First-principles data

According to GGA-PBE, MgSr2BaGe2O8 [P-3m1] ((0001) plane strained biaxially by -4.5%) has a unit-cell edge length a of 5.428 Å, a c of 7.316 Å, a ρ_calc of 5.427 g/cm3, a mean NN distance of 1.943 Å, a shortest bond length from Ba to its first coordination sphere of 2.828 Å and a longest Ba–neighbour distance in the first coordination sphere of 2.828 Å.
According to GGA-PBEsol, AlSc2N3 [C2/c] ((100) plane strained biaxially by +1.5%) has a unit-cell edge length a of 5.280 Å, a length of lattice vector b of 9.408 Å, a c of 5.393 Å, a ρ_calc of 4.173 g/cm3, a mean NN distance of 2.143 Å and a shortest bond length from Al to its first coordination sphere of 2.105 Å.
At the PBE+U level, V3AgKO7 [Fmmm] shows a unit-cell edge length a of 6.159 Å, a length of lattice vector b of 11.94 Å and a c of 16.27 Å.
According to r2SCAN meta-GGA, In3Ga3PAs5 [Pmm2] (+0.75% uniaxial strain along [001]) has a unit-cell edge length a of 4.124 Å, a length of lattice vector b of 12.35 Å, a c of 5.921 Å, a ρ_calc of 5.282 g/cm3, a mean NN distance of 2.489 Å and a shortest bond length from Ga to its first coordination sphere of 2.399 Å.
At the GGA-PBEsol level, Ru4HfSrSi4 [C2/m] ((010) plane strained biaxially by +0.8%) shows a unit-cell edge length a of 10.38 Å, a length of lattice vector b of 4.097 Å, a c of 8.359 Å, a ρ_calc of 7.979 g/cm3, a mean NN distance of 2.480 Å and a shortest bond length from Hf to its first coordination sphere of 3.085 Å.
At the r2SCAN meta-GGA level, GeScBiTe4 [I-4m2] (+1% uniaxial strain parallel to [001]) shows a unit-cell edge length a of 6.073 Å, a c of 12.18 Å, a ρ_calc of 6.186 g/cm3, a mean NN distance of 2.951 Å, a shortest bond length from Sc to its first coordination sphere of 2.922 Å and a longest Sc–neighbour distance in the first coordination sphere of 3.038 Å.
According to GGA-PBE, Ni2GeSi [Pmn21] (+1% uniaxial strain along [100]) has a unit-cell edge length a of 3.425 Å, a length of lattice vector b of 5.310 Å, a c of 5.721 Å, a ρ_calc of 6.961 g/cm3, a mean NN distance of 2.323 Å and a shortest bond length from Ge to its first coordination sphere of 2.366 Å.
According to GGA-PBEsol, SnC [P6_3mc] (4 GPa) has a unit-cell edge length a of 3.523 Å, a c of 11.52 Å, a ρ_calc of 7.009 g/cm3, a mean NN distance of 2.158 Å, a shortest bond length from C to its first coordination sphere of 2.157 Å and a longest C–neighbour distance in the first coordination sphere of 2.164 Å.
At the r2SCAN meta-GGA level, HCoSe2 [Cmcm] (2.5 GPa) shows a unit-cell edge length a of 3.530 Å, a length of lattice vector b of 15.34 Å, a c of 4.721 Å, a ρ_calc of 5.661 g/cm3, a mean NN distance of 2.042 Å and a shortest bond length from H to its first coordination sphere of 1.734 Å.
According to GGA-PBEsol, Al2SbAs [P-4m2] has a unit-cell edge length a of 4.190 Å, a c of 5.926 Å, a ρ_calc of 4.001 g/cm3 and a mean NN distance of 2.535 Å.
According to GGA-PBE, Ba2ZrTiO6 [P4mm] (started as P4mm) has a unit-cell edge length a of 5.810 Å, a c of 4.249 Å, a ρ_calc of 5.902 g/cm3, a mean NN distance of 2.159 Å and a min. NN distance for Ti of 1.804 Å.
At the GGA-PBE level, ordered Hf0.5Ti0.5FeH [Amm2] ((001) plane strained biaxially by +1.6%) shows a unit-cell edge length a of 4.262 Å, a length of lattice vector b of 3.034 Å, a c of 9.785 Å, a ρ_calc of 8.926 g/cm3, a mean NN distance of 1.885 Å and a shortest bond length from Hf to its first coordination sphere of 2.151 Å.
According to r2SCAN meta-GGA, ordered Mg0.25Zn0.75O [P3m1] ((0001) plane strained biaxially by -1%) has a unit-cell edge length a of 3.219 Å, a c of 10.47 Å, a ρ_calc of 5.028 g/cm3, a mean NN distance of 1.965 Å, a shortest bond length from Zn to its first coordination sphere of 1.969 Å and a longest Zn–neighbour distance in the first coordination sphere of 1.981 Å.
According to r2SCAN meta-GGA, ordered Zr0.5Ti0.5N [P-6m2] (input structure in space group P-6m2) has a unit-cell edge length a of 3.069 Å, a c of 5.305 Å, a ρ_calc of 6.412 g/cm3, a mean NN distance of 2.194 Å and a min. NN distance for Ti of 2.175 Å.
According to DFT-LDA, TaBiBa2O6 [I4/m] has a unit-cell edge length a of 5.929 Å, a c of 8.584 Å, a ρ_calc of 8.372 g/cm3, a mean NN distance of 2.156 Å and a longest Ba–neighbour distance in the first coordination sphere of 2.969 Å.
At the rVV10 level, SnO [Pmn2_1] ((010) plane strained biaxially by -2.4%) shows a unit-cell edge length a of 3.328 Å, a length of lattice vector b of 5.958 Å, a c of 3.832 Å, a ρ_calc of 5.888 g/cm3, a mean NN distance of 2.176 Å and a shortest bond length from O to its first coordination sphere of 2.176 Å. When unstrained SnO (tetragonal, P4/nmm) is measured, the density is 6.446 g/cm³.
According to GGA-PBEsol, BiTl [Pm-3m] has a unit-cell edge length a of 3.882 Å, a ρ_calc of 11.73 g/cm3 and a mean NN distance of 3.362 Å. Measurements on it find a = 3.988 Å (CsCl type (B2)).
At the GGA-PBEsol level, NiPtSi2 [Pmn2_1] (9 GPa) shows a unit-cell edge length a of 3.450 Å, a length of lattice vector b of 5.265 Å, a c of 5.659 Å, a ρ_calc of 10.01 g/cm3, a mean NN distance of 2.314 Å and a shortest bond length from Si to its first coordination sphere of 2.312 Å.
At the r2SCAN meta-GGA level, ZnCd5SSe5 [Cm] (+2.4% uniaxial strain parallel to [010]) shows a unit-cell edge length a of 22.12 Å, a length of lattice vector b of 4.346 Å, a c of 7.286 Å, a ρ_calc of 5.324 g/cm3, a mean NN distance of 2.557 Å and a shortest bond length from Zn to its first coordination sphere of 2.455 Å.
At the rev-vdW-DF2 level, Hg3In2S6 [P3m1] (+3% uniaxial strain along [11-20]) shows a unit-cell edge length a of 4.113 Å, a c of 18.74 Å, a ρ_calc of 6.071 g/cm3, a mean NN distance of 2.546 Å, a shortest bond length from S to its first coordination sphere of 2.478 Å and a longest S–neighbour distance in the first coordination sphere of 2.773 Å.
At the PBE+U level, Ni4FeLi3O8 [C2/m] shows a unit-cell edge length a of 10.21 Å, a length of lattice vector b of 5.857 Å, a c of 5.872 Å and a β (conventional cell) of 124.8 degrees.
According to PBE+D3(BJ), ZnSn2CaO4 [I4mm] ((001) plane strained biaxially by -2%) has a unit-cell edge length a of 5.447 Å, a c of 9.356 Å, a ρ_calc of 4.868 g/cm3, a mean NN distance of 2.076 Å, a shortest bond length from Zn to its first coordination sphere of 1.993 Å and a longest Zn–neighbour distance in the first coordination sphere of 1.993 Å.
According to r2SCAN meta-GGA, ordered Sn2.25Si0.75O4 [C222] has a unit-cell edge length a of 11.73 Å, a length of lattice vector b of 11.98 Å, a c of 5.727 Å, a ρ_calc of 5.811 g/cm3, a mean NN distance of 1.913 Å and a shortest bond length from Si to its first coordination sphere of 1.761 Å.
According to GGA-PBEsol, SnCuAg2 [Fm-3m] has a unit-cell edge length a of 6.478 Å, a ρ_calc of 9.726 g/cm3 and a mean NN distance of 2.805 Å.